Relaxed structures from a DFT study of these cases:
- a Si vacancy with added H near the interface of Si3N4 on Si(001)
- a Si vacancy near the interface of Si3N4 on Si(001)

They can include metastable forms and reference structures, such as a clean host or a free molecule. Learned potentials proposed many of the starting structures, and made any amorphous part.

A periodic cell (H18N72Si162, charge -1, net moment 1 μB), relaxed in r2SCAN:
252
Lattice="11.5491 0 0 0 11.5491 0 0.5542 0.4135 28.1478" pbc="T T T"
N 6.823 3.534 0.011
N 11.371 5.054 0.077
N 6.533 10.641 0.096
H 0.034 6.034 0.23
N 4.004 3.994 0.409
N 4.137 0.252 0.531
Si 9.703 0.454 0.766
Si 9.734 8.461 0.891
Si 9.899 4.559 0.971
Si 2.456 3.496 1.111
Si 5.599 3.816 1.187
Si 2.533 11.543 1.205
Si 2.831 7.718 1.354
Si 5.624 11.424 1.377
Si 5.232 7.836 1.547
Si 9.966 2.354 2.214
Si 2.13 5.66 2.378
Si 9.777 6.379 2.382
Si 5.889 5.799 2.522
Si 9.661 10.175 2.451
Si 5.977 1.923 2.56
Si 2.184 9.649 2.575
Si 2.274 1.825 2.683
Si 5.73 9.688 2.917
Si 8.033 2.137 3.731
Si 0.186 6.023 3.737
Si 0.21 2.126 3.797
Si 7.889 6.015 3.797
Si 0.119 9.853 3.775
Si 3.987 5.74 3.924
Si 7.853 9.818 3.94
Si 4.15 1.908 4.061
Si 3.868 9.711 4.231
Si 0.198 0.191 5.213
Si 7.926 0.23 5.24
Si 7.958 4.035 5.163
Si 0.204 4.064 5.162
Si 0.198 7.895 5.174
Si 4.083 3.888 5.347
Si 7.884 7.861 5.26
Si 3.988 7.674 5.35
Si 4.038 0.094 5.512
Si 9.848 0.133 6.633
Si 2.101 3.974 6.62
Si 6.058 3.967 6.634
Si 9.855 3.994 6.592
Si 5.98 7.792 6.646
Si 9.842 7.817 6.592
Si 6.051 0.134 6.719
Si 2.052 0.15 6.721
Si 2.061 7.798 6.653
Si 2.096 2.083 8.05
Si 9.86 2.066 8.009
Si 2.113 5.882 8.015
Si 6.038 5.883 8.025
Si 9.864 5.904 7.997
Si 2.122 9.714 8.022
Si 6.023 9.706 8.031
Si 9.859 9.721 8.002
Si 6.038 2.066 8.067
Si 4.076 5.915 9.349
Si 7.967 2.022 9.444
Si 0.21 2.059 9.438
Si 4.062 2.062 9.388
Si 0.224 5.875 9.404
Si 7.961 5.869 9.409
Si 0.23 9.679 9.411
Si 4.071 9.708 9.373
Si 7.945 9.673 9.403
Si 4.108 4.016 10.725
Si 0.258 11.623 10.736
Si 4.069 11.629 10.715
Si 0.264 3.99 10.807
Si 8.009 3.959 10.814
Si 0.253 7.758 10.828
Si 4.066 7.795 10.797
Si 7.935 7.766 10.821
Si 7.95 11.589 10.779
Si 6.026 3.978 12.099
Si 2.23 4.056 12.136
Si 9.917 11.52 12.109
Si 2.178 11.625 12.124
Si 5.971 11.594 12.1
Si 9.945 3.928 12.223
Si 9.87 7.707 12.185
Si 5.983 7.768 12.194
Si 2.173 7.792 12.253
Si 10.014 1.886 13.431
Si 6.022 2.015 13.377
Si 2.327 2.076 13.352
Si 9.914 9.612 13.543
Si 6.006 5.827 13.582
Si 2.105 9.749 13.607
Si 5.925 9.707 13.556
Si 9.905 5.84 13.655
Si 2.244 5.872 13.703
Si 7.999 1.907 14.595
Si 0.469 2 14.702
Si 4.176 2.079 14.838
Si 7.94 9.669 14.785
Si 7.918 5.759 14.969
Si 3.988 9.751 15.018
Si 4.202 5.839 15.144
Si 11.838 5.86 15.081
Si 11.773 9.511 15.059
N 0.953 0.872 15.912
Si 7.944 11.652 16.041
Si 7.958 3.65 16.104
Si 11.756 3.777 16.1
Si 7.942 7.782 16.185
Si 4.109 11.763 16.271
Si 4.141 3.805 16.513
Si 4.291 7.868 16.466
Si 0.368 7.689 16.601
Si 11.556 11.197 16.69
H 9.802 9.687 17.2
Si 2.079 0.911 17.263
Si 9.864 3.072 17.338
Si 9.799 8.201 17.447
Si 6.125 11.652 17.465
Si 9.63 0.617 17.595
Si 1.976 3.377 17.561
Si 6.24 8.476 17.602
Si 6.245 3.179 17.658
N 3.518 7.53 18.016
N 1.207 11.105 18.011
N 6.261 10.102 18.252
N 6.329 1.537 18.492
Si 1.918 7.76 18.595
N 9.818 4.036 18.854
N 6.708 4.307 18.937
N 1.383 4.415 18.886
N 6.078 7.368 18.928
H 6.951 10.139 19.046
N 4.128 5.159 19.326
Si 4.506 6.867 19.315
H 6.891 7.114 19.474
Si 1.071 10.408 19.596
Si 8.262 4.07 19.681
Si 11.353 4.271 19.708
Si 10.169 8.313 19.73
N 2.123 9.105 19.761
N 10.974 9.871 19.774
Si 9.664 11.056 19.766
H 11.236 7.304 19.851
Si 2.506 5.126 19.999
N 1.857 6.713 20.014
Si 6.436 1.703 20.24
Si 5.412 4.346 20.152
Si 11.802 1.267 20.298
N 8.309 10.282 20.293
N 11.861 2.903 20.626
N 7.836 2.64 20.662
N 5.128 2.77 20.691
N 10.284 0.689 20.845
H 3.91 10.358 20.822
N 1.441 11.633 20.814
H 9.617 1.436 21.031
N 4.137 7.306 21.034
N 9.082 7.782 21.005
Si 2.545 7.987 21.028
N 8.387 5.074 21.091
N 10.995 5.173 21.215
H 5.86 8.55 21.291
N 5.945 0.608 21.51
N 5.699 5.214 21.629
Si 8.15 9.232 21.581
N 2.904 4.659 21.661
H 6.491 5.843 21.657
Si 9.567 6.211 21.679
N 3.892 10.541 21.828
N 6.426 9.164 21.875
Si 8.246 3.649 22.025
Si 11.191 3.604 22.02
Si 4.851 1.859 22.126
Si 4.19 5.883 22.105
Si 2.572 11.637 22.149
N 3.122 1.735 22.258
H 11.359 8.848 22.347
Si 5.609 10.619 22.274
N 9.747 2.926 22.45
Si 2.45 3.282 22.688
N 2.208 8.281 22.665
H 10.909 11.63 22.772
N 11.149 7.995 22.857
N 0.789 3.143 23.16
N 8.846 9.548 23.239
N 9.266 6.407 23.43
Si 1.035 7.525 23.628
N 7.893 3.834 23.739
N 2.052 10.99 23.712
N 8.18 0.992 23.85
N 5.388 2.087 23.788
N 4.15 6.098 23.836
Si 9.724 8.11 23.778
N 10.828 11.546 23.792
Si 9.054 2.466 23.93
N 1.324 5.906 23.96
Si 2.582 9.354 24.002
N 5.968 10.905 23.983
H 4.323 7.966 24.145
Si 9.164 11.096 24.142
N 3.069 3.659 24.235
Si 6.538 0.939 24.421
H 0.538 5.435 24.401
Si 8.341 5.347 24.481
N 4.185 8.915 24.49
Si 2.768 5.317 24.663
Si 0.753 11.613 24.714
Si 11.961 2.827 24.782
Si 5.427 5.737 24.943
N 7.001 6.344 24.861
Si 4.403 2.878 24.995
N 1.344 8.529 25.02
N 10.259 2.557 25.068
Si 5.431 9.82 25.198
N 1.255 1.561 25.49
N 10.086 8.434 25.487
N 5.171 4.229 25.715
N 11.921 4.18 25.835
N 8.781 10.868 25.838
N 9.073 4.912 26.016
Si 11.672 9.063 26.112
N 11.921 10.743 26.085
N 6.542 1.045 26.173
Si 10.298 3.779 26.23
N 3.886 1.804 26.264
N 6.949 8.866 26.262
Si 8.803 9.248 26.306
N 2.76 5.406 26.418
Si 6.725 7.113 26.415
N 5.126 6.605 26.511
N 4.675 10.615 26.474
Si 4.989 0.679 26.947
Si 2.269 1.767 26.899
H 3.91 10.115 26.908
Si 7.97 0.407 27.007
Si 4.393 5.134 27.01
Si 1.382 4.634 27.111
H 10.305 3.301 27.615
Si 8.537 5.1 27.676
N 7.722 6.59 27.677
Si 11.994 11.073 27.764
N 9.006 1.339 27.895
N 2.024 3.238 27.898
N 11.611 9.234 27.92
N 8.836 9.001 28.018
N 2.018 11.924 27.962
H 7.728 2.983 28.114
H 8.324 7.319 28.053
H 2.988 8.287 28.072
Si 7.1 9.368 28.143

A periodic cell (H18N72Si162), relaxed in r2SCAN:
252
Lattice="11.5491 0 0 0 11.5491 0 0.5542 0.4135 28.1478" pbc="T T T"
N 6.828 3.537 0.025
Si 6.555 8.956 0.017
N 11.375 5.057 0.099
N 6.54 10.642 0.116
H 0.042 6.034 0.265
N 4.009 3.988 0.434
N 4.135 0.247 0.545
Si 9.704 0.458 0.791
Si 9.743 8.47 0.909
Si 9.9 4.556 0.983
Si 2.457 3.494 1.129
Si 5.604 3.811 1.203
Si 2.528 11.54 1.214
Si 2.815 7.712 1.347
Si 5.618 11.417 1.395
Si 5.218 7.828 1.546
Si 9.956 2.354 2.23
Si 2.114 5.655 2.377
Si 9.764 6.378 2.389
Si 5.875 5.796 2.529
Si 9.645 10.173 2.473
Si 5.968 1.913 2.571
Si 2.16 9.638 2.572
Si 2.257 1.817 2.691
Si 5.708 9.673 2.926
Si 8.018 2.124 3.738
Si 0.167 6.009 3.741
Si 0.193 2.11 3.807
Si 7.871 6.008 3.8
Si 0.098 9.835 3.788
Si 3.963 5.733 3.92
Si 7.829 9.798 3.951
Si 4.13 1.895 4.063
Si 3.838 9.694 4.23
Si 0.164 0.174 5.22
Si 7.894 0.215 5.242
Si 0.174 4.048 5.163
Si 7.928 4.023 5.158
Si 0.16 7.874 5.187
Si 4.046 3.878 5.335
Si 7.845 7.84 5.275
Si 3.946 7.658 5.351
Si 4 11.627 5.506
Si 9.807 0.108 6.636
Si 2.068 3.954 6.614
Si 6.018 3.954 6.612
Si 9.819 3.967 6.585
Si 9.798 7.784 6.608
Si 2.016 0.133 6.721
Si 6.008 0.116 6.706
Si 2.022 7.774 6.66
Si 5.927 7.767 6.651
Si 9.809 2.044 8.005
Si 2.056 2.066 8.044
Si 5.978 2.057 8.036
Si 5.97 5.848 8.024
Si 2.063 5.852 8.016
Si 9.806 5.858 8.006
Si 2.073 9.695 8.018
Si 5.963 9.691 8.018
Si 9.8 9.695 8.005
Si 4.02 2.038 9.377
Si 7.889 2.017 9.41
Si 11.714 2.037 9.423
Si 4.012 5.845 9.364
Si 7.886 5.82 9.406
Si 11.721 5.82 9.401
Si 4.018 9.686 9.367
Si 7.871 9.656 9.395
Si 11.725 9.653 9.399
Si 4.025 11.615 10.704
Si 7.848 11.601 10.735
Si 11.754 11.602 10.714
Si 4.011 3.948 10.772
Si 7.886 3.916 10.827
Si 11.746 3.943 10.823
Si 7.849 7.731 10.788
Si 11.746 7.72 10.796
Si 4.035 7.751 10.76
Si 9.819 11.596 12.02
Si 9.796 7.692 12.122
Si 2.13 11.595 12.096
Si 5.906 11.558 12.115
Si 2.133 3.922 12.209
Si 5.91 3.898 12.167
Si 9.838 3.928 12.185
Si 2.137 7.676 12.182
Si 5.922 7.688 12.19
Si 9.846 1.919 13.417
Si 9.801 9.693 13.387
Si 2.144 1.938 13.505
Si 5.824 1.928 13.474
Si 5.922 9.629 13.523
Si 2.172 9.672 13.486
Si 5.901 5.766 13.632
Si 9.811 5.846 13.597
Si 2.194 5.802 13.685
Si 7.852 1.915 14.604
Si 11.732 9.355 14.637
Si 11.759 1.914 14.808
Si 7.926 9.635 14.78
Si 3.963 1.863 15.008
Si 7.854 5.761 14.964
Si 11.758 5.952 14.957
Si 4.029 9.558 14.976
Si 4.09 5.693 15.226
Si 11.624 3.868 16.039
Si 7.873 11.635 16.006
Si 7.827 3.671 16.109
Si 8.01 7.761 16.21
Si 3.93 11.441 16.376
Si 4.334 7.739 16.511
Si 0.422 7.878 16.518
Si 3.95 3.611 16.644
Si 11.849 0.772 16.914
H 9.827 9.713 17.24
Si 9.749 3.188 17.334
N 1.548 8.961 17.297
Si 1.837 10.687 17.407
Si 9.587 0.703 17.489
Si 9.888 8.22 17.452
Si 6.054 11.57 17.493
Si 6.294 8.387 17.622
Si 6.146 3.137 17.681
Si 1.652 3.383 17.674
H 1.077 6.83 17.653
N 3.659 7.539 18.116
N 0.973 1.827 18.26
N 6.3 10.028 18.273
N 6.29 1.477 18.497
Si 2.078 7.924 18.642
N 9.783 4.104 18.871
N 6.647 4.283 18.939
N 1.306 4.605 18.875
N 6.178 7.326 18.999
H 7.022 10.071 19.006
N 4.098 5.173 19.362
Si 4.593 6.848 19.395
H 7.005 6.993 19.472
Si 9.912 11.169 19.575
Si 8.216 4.101 19.677
Si 11.328 4.383 19.731
Si 9.868 8.735 19.734
N 11.18 9.923 19.718
Si 1.31 10.43 19.674
N 2.388 9.184 19.931
Si 0.592 1.499 20.002
Si 2.456 5.235 20.02
N 1.823 6.842 20.079
Si 6.425 1.717 20.238
Si 5.36 4.326 20.172
N 8.73 10.072 20.178
N 10.554 0.921 20.415
H 9.887 1.679 20.546
N 7.835 2.651 20.635
N 0.428 3.042 20.622
N 5.101 2.746 20.687
N 1.582 11.783 20.741
H 3.91 10.304 20.907
N 9.191 7.779 21.023
H 6.061 8.762 21.029
N 8.368 5.093 21.098
N 4.201 7.28 21.097
Si 2.632 7.997 21.123
N 10.982 5.218 21.25
N 6.013 0.642 21.543
Si 8.271 9.235 21.638
N 2.886 4.705 21.681
N 5.695 5.149 21.664
H 6.499 5.763 21.69
Si 9.574 6.202 21.699
N 6.55 9.29 21.751
N 3.952 10.589 21.89
Si 8.273 3.64 22.008
Si 11.226 3.611 22.018
Si 4.21 5.863 22.148
Si 4.886 1.88 22.16
Si 2.621 11.698 22.164
N 3.162 1.779 22.313
Si 5.661 10.667 22.298
N 9.778 2.894 22.397
H 11.421 8.877 22.406
Si 2.466 3.323 22.708
N 2.274 8.287 22.743
H 10.961 11.677 22.775
N 11.206 8.024 22.912
N 0.808 3.169 23.175
N 8.905 9.572 23.252
N 9.279 6.432 23.441
N 7.947 3.842 23.72
Si 1.086 7.55 23.691
N 2.059 11.012 23.706
N 5.422 2.097 23.817
Si 9.778 8.113 23.813
N 10.851 11.581 23.786
N 8.211 1.006 23.863
Si 9.099 2.474 23.906
N 4.172 6.104 23.872
N 1.345 5.928 24.011
Si 2.628 9.388 24.043
N 6.035 10.898 24.001
H 4.352 7.979 24.165
Si 9.198 11.128 24.174
N 3.09 3.679 24.258
Si 6.574 0.949 24.448
Si 8.358 5.353 24.489
H 0.558 5.461 24.455
N 4.233 8.929 24.517
Si 2.79 5.333 24.702
Si 0.773 11.638 24.724
Si 11.989 2.851 24.794
N 7.017 6.347 24.873
Si 4.419 2.888 25.017
Si 5.445 5.738 24.974
N 10.287 2.578 25.055
N 1.389 8.565 25.075
Si 5.481 9.823 25.227
N 1.276 1.58 25.498
N 10.108 8.446 25.513
N 5.191 4.231 25.744
N 11.935 4.194 25.856
N 8.8 10.877 25.854
N 9.082 4.911 26.023
Si 11.695 9.091 26.142
N 11.908 10.775 26.093
N 6.56 1.052 26.195
Si 10.31 3.783 26.237
N 3.899 1.811 26.279
N 6.968 8.873 26.27
Si 8.82 9.257 26.329
Si 6.746 7.117 26.432
N 2.778 5.415 26.454
N 5.151 6.605 26.54
N 4.699 10.627 26.481
Si 2.281 1.778 26.914
H 3.937 10.119 26.91
Si 7.98 0.413 27.033
Si 5.001 0.687 26.963
Si 4.41 5.136 27.04
Si 1.393 4.643 27.136
H 10.308 3.287 27.614
Si 8.546 5.097 27.686
N 7.748 6.596 27.689
Si 11.994 11.097 27.778
N 9.015 1.346 27.913
N 2.03 3.241 27.913
N 11.619 9.261 27.939
N 8.846 9.009 28.036
N 2.022 11.932 27.965
H 7.733 2.986 28.125
H 8.353 7.32 28.067
H 2.976 8.28 28.064

A periodic cell (H18N72Si162, charge +1, net moment 1 μB), relaxed in HSE06:
252
Lattice="11.5491 0 0 0 11.5491 0 0.5542 0.4135 28.1478" pbc="T T T"
N 6.843 3.517 0.032
Si 6.542 8.933 0.03
N 11.394 4.984 0.071
N 6.535 10.622 0.115
H 0.064 5.964 0.196
N 4.024 3.936 0.455
N 4.145 0.221 0.566
Si 9.699 0.445 0.786
Si 9.924 4.529 0.974
Si 9.707 8.459 0.958
Si 2.469 3.455 1.128
Si 5.623 3.799 1.212
Si 2.537 11.521 1.23
Si 2.818 7.727 1.356
Si 5.632 11.409 1.405
Si 5.209 7.832 1.564
Si 9.963 2.357 2.216
Si 2.127 5.661 2.352
Si 9.778 6.378 2.363
Si 5.886 5.806 2.514
Si 9.634 10.2 2.475
Si 5.983 1.919 2.576
Si 2.172 9.648 2.589
Si 2.267 1.813 2.703
Si 5.72 9.684 2.934
Si 8.032 2.176 3.725
Si 0.19 6.068 3.705
Si 0.203 2.165 3.791
Si 7.882 6.06 3.772
Si 0.104 9.896 3.771
Si 3.972 5.785 3.897
Si 7.831 9.862 3.954
Si 4.147 1.954 4.062
Si 3.849 9.754 4.231
Si 0.195 4.129 5.121
Si 7.941 4.097 5.126
Si 0.18 7.942 5.15
Si 0.176 0.243 5.194
Si 7.905 0.288 5.224
Si 7.866 7.901 5.244
Si 4.067 3.952 5.324
Si 3.966 7.718 5.329
Si 4.016 0.145 5.499
Si 9.841 4.09 6.53
Si 9.824 0.209 6.598
Si 2.08 4.065 6.581
Si 6.045 4.069 6.59
Si 2.039 7.873 6.625
Si 5.95 7.867 6.615
Si 9.822 7.888 6.562
Si 2.025 0.231 6.692
Si 6.028 0.216 6.685
Si 9.834 2.177 7.919
Si 2.062 2.182 7.994
Si 6.005 2.171 7.992
Si 2.084 5.968 7.988
Si 6.005 5.978 8.002
Si 9.832 5.985 7.955
Si 2.089 9.802 7.981
Si 5.997 9.795 7.983
Si 9.828 9.807 7.953
Si 4.035 2.184 9.303
Si 7.942 2.178 9.326
Si 4.042 6.006 9.329
Si 4.044 9.82 9.313
Si 7.915 9.802 9.348
Si 11.708 2.184 9.352
Si 7.933 6.015 9.37
Si 11.732 5.984 9.355
Si 0.189 9.794 9.357
Si 4.05 0.224 10.614
Si 7.938 0.228 10.641
Si 11.748 0.221 10.641
Si 4.039 4.091 10.698
Si 7.905 4.087 10.723
Si 11.734 4.098 10.738
Si 4.058 7.918 10.733
Si 7.945 7.926 10.787
Si 11.758 7.88 10.761
Si 5.985 0.263 11.944
Si 2.134 0.242 11.973
Si 9.856 0.179 12.015
Si 2.127 4.121 12.083
Si 5.955 4.086 12.071
Si 9.823 4.121 12.091
Si 2.14 7.919 12.138
Si 5.982 7.922 12.123
Si 9.88 7.949 12.187
Si 9.84 2.114 13.307
Si 6.073 9.95 13.343
Si 2.168 2.147 13.357
Si 5.92 2.128 13.379
Si 2.119 9.931 13.394
Si 5.951 5.966 13.506
Si 9.778 5.997 13.532
Si 9.974 9.923 13.54
Si 2.163 5.985 13.554
Si 7.91 1.999 14.592
Si 11.771 2.084 14.62
Si 4.106 10.103 14.589
Si 4.011 2.201 14.821
Si 11.731 6.033 14.848
Si 7.973 9.829 14.755
Si 7.834 5.902 14.921
Si 4.091 6.028 14.999
Si 0.376 10.066 15.009
Si 4.147 8.254 15.935
Si 11.623 3.935 16.01
Si 7.865 3.772 16.063
Si 8.1 11.761 16.082
Si 3.859 0.302 16.187
Si 7.792 7.918 16.157
Si 11.818 7.983 16.189
Si 4.131 3.979 16.446
Si 1.405 11.366 17.085
H 9.677 9.809 17.2
Si 9.776 3.248 17.308
Si 9.756 8.309 17.327
Si 2.318 8.495 17.305
Si 1.906 4.127 17.401
Si 6.043 11.723 17.39
Si 5.899 8.55 17.458
Si 9.989 0.85 17.693
Si 6.198 3.246 17.663
N 1.887 10.026 18.087
N 11.826 0.73 18.183
N 6.056 10.153 18.172
N 6.266 1.586 18.45
N 2.751 7.307 18.495
N 5.629 7.374 18.707
N 9.744 4.135 18.84
H 6.404 6.741 18.865
H 11.591 7.164 18.866
H 6.774 10.097 18.906
N 6.634 4.349 18.967
N 1.331 4.519 18.955
N 4.006 5.065 19.428
Si 4.176 6.798 19.384
Si 1.355 7.312 19.523
Si 9.739 8.62 19.649
N 11.012 9.818 19.583
Si 8.201 4.086 19.7
Si 11.268 4.203 19.706
Si 1.162 10.091 19.691
Si 9.772 11.057 19.668
Si 11.922 1.091 20.022
N 8.58 9.913 20.136
Si 6.403 1.68 20.218
Si 5.353 4.272 20.203
Si 2.48 4.91 20.287
N 11.851 2.748 20.446
N 1.688 8.726 20.468
N 7.807 2.617 20.61
N 1.571 11.513 20.646
N 5.09 2.678 20.704
N 10.444 0.575 20.778
N 1.728 6.331 20.822
H 4 10.249 20.818
N 9.243 7.666 21.019
H 9.871 1.353 21.103
N 8.389 5.016 21.133
N 10.965 4.974 21.24
N 4.148 7.141 21.155
H 6.012 8.553 21.157
N 5.98 0.525 21.484
Si 2.583 7.734 21.502
H 6.523 5.743 21.618
N 5.764 5.078 21.667
Si 9.616 6.086 21.722
Si 8.261 9.091 21.651
N 3.077 4.344 21.798
N 6.538 9.134 21.806
N 3.95 10.384 21.827
Si 11.224 3.371 21.95
Si 8.278 3.551 22.015
Si 4.868 1.747 22.147
Si 2.599 11.451 22.143
Si 4.273 5.688 22.208
N 3.152 1.536 22.314
Si 5.658 10.539 22.293
N 9.755 2.73 22.382
H 11.551 8.746 22.496
Si 2.501 3.059 22.808
H 10.948 11.527 22.791
N 11.283 7.921 23.019
N 0.81 2.961 23.12
N 2.394 8.071 23.083
N 8.926 9.469 23.244
N 9.313 6.35 23.449
N 7.983 3.757 23.722
N 2.043 10.823 23.729
N 5.416 1.999 23.798
Si 9.81 8.034 23.84
N 10.849 11.477 23.808
N 8.201 0.902 23.857
Si 9.093 2.365 23.915
N 4.206 5.924 23.903
Si 1.095 7.404 23.903
N 6.018 10.802 23.996
N 1.359 5.764 24.058
Si 9.198 11.03 24.181
N 3.055 3.491 24.348
H 4.385 7.909 24.26
Si 2.633 9.25 24.279
Si 6.565 0.852 24.44
H 0.594 5.251 24.484
Si 8.39 5.271 24.499
Si 2.815 5.171 24.727
N 4.262 8.827 24.675
Si 0.769 11.519 24.741
Si 11.991 2.721 24.782
N 7.041 6.253 24.885
N 10.29 2.487 25.049
Si 5.484 5.612 25.007
Si 4.444 2.76 25.053
N 1.378 8.424 25.284
Si 5.533 9.748 25.286
N 1.289 1.462 25.493
N 10.088 8.377 25.552
N 5.206 4.111 25.767
N 11.958 4.062 25.847
N 8.784 10.806 25.856
N 9.114 4.833 26.024
N 11.898 10.698 26.129
N 6.561 0.984 26.179
Si 10.327 3.687 26.241
Si 11.65 9.026 26.243
N 3.91 1.696 26.295
N 6.965 8.809 26.278
Si 6.762 7.043 26.437
Si 8.803 9.196 26.354
N 2.802 5.315 26.463
N 5.183 6.489 26.547
N 4.743 10.551 26.532
Si 2.292 1.691 26.917
Si 5.027 0.609 26.996
H 4.016 10.019 26.989
Si 7.986 11.916 27.028
Si 1.409 4.542 27.129
Si 4.425 5.038 27.053
H 10.326 3.224 27.63
Si 8.577 5.053 27.684
N 7.788 6.557 27.68
Si 11.986 11.063 27.809
N 9.02 1.311 27.889
N 2.056 3.161 27.916
N 11.585 9.242 28.008
N 2.022 11.873 27.99
H 7.728 2.962 28.127
H 8.369 7.293 28.068
H 2.992 8.326 28.074
N 8.824 8.979 28.061
